ordered Hf0.5Zr0.5C (P4/mmm), (110) face, 4.7 Å thick film; PET-OMAD-S (machine-learned potential); surface energy 1.84 J/m²
zirconium diphosphide (Pnma); BLYP; density of states within about 0.4 eV of the Fermi level 0.179 states/eV per atom
zinc-blende ZnTe, As replacing Te, dopant: As, 6.25%; DFT-PBE; computed widest gap near the Fermi level 1.119 eV; computed gap between filled and empty levels 0.000 eV [measured: undoped ZnTe (F-43m): band gap 2.26 eV (298 K)]
4H-zinc sulfide, In replacing Zn (site 2 of 2), dopant: In, 25%; DFT-r2SCAN; lattice constant a 3.846 Å; lattice constant c 13.53 Å; mean distance from the doped site to its 4 nearest neighbours 2.673 Å; change in volume per atom 10.64 %